Simulation summary

compound & space group & system & method & remark & result \\
\hline
Rb$_{2}$Zn$_{3}$O$_{4}$ & No. 15 & neutral Zn-site vacancy (site 2 of 2), 36-atom cell & PBEsol & - & total magnetic moment per cell 1.924 μ_B; maximum local spin moment 0.260 μ_B \\
BaCu$_{2}$P$_{2}$ & No. 129 & (100) surface plane, 6.3 Å film & HSE06 & - & density of states within about 0.2 eV of the Fermi energy 0.403 states/eV per atom \\
BaSrVO$_{4}$ & No. 63 & - & vdW-DF & - & density of states within about 0.4 eV of the Fermi energy 0.322 states/eV per atom; electron spin polarization in an energy window around E$_{F}$ 81.98 %; maximum local spin moment 0.806 μ_B \\
B$_{2}$NP & No. 26 & (110) surface plane, 10.0 Å film & HSE06 & - & calculated band-gap energy 1.82 eV \\
Ba2Ag6As5 & I4/mmm & (101) surface, 4.5 Å film & r2SCAN & - & density of states within about 0.2 eV of the Fermi energy 0.231 states/eV per atom \\
Li2YBiTe4 & P2/m & neutral Te interstitial, 32-atom cell & TPSSh & - & calculated largest energy gap near the Fermi level 1.340 eV; calculated gap between the highest occupied and lowest unoccupied levels 1.340 eV \\
Sr$_{2}$Cu$_{3}$O$_{5}$ & No. 65 & - & HSE06 & - & density of states within about 0.2 eV of the Fermi energy 0.251 states/eV per atom \\
MnCo$_{5}$ & No. 123 & (101) surface plane, 11.9 Å film & HSE06 & doubtful: it includes the strain energy of another functional's geometry & surface energy σ 2.13 J/m^2 \\
layered LiMoO$_{2}$ & No. 166 & (10$\bar{1}$0) surface plane, 8.0 Å film & SOGGA & - & work function φ 3.40 eV \\
HfIrSb & No. 111 & - & r2SCAN & - & formation energy -0.76 eV per atom \\
Ca$_{2}$Mg$_{3}$Au$_{2}$Ga & No. 8 & (010) surface plane, 8.7 Å film & HSE06 & - & calculated band-gap energy 0.00 eV \\
Nb15Ru & Pm-3m & neutral Nb vacancy (site 1 of 4), 32-atom cell, Nb-rich & PET-OMAD-S (machine-learned potential) & - & formation energy 2.74 eV \\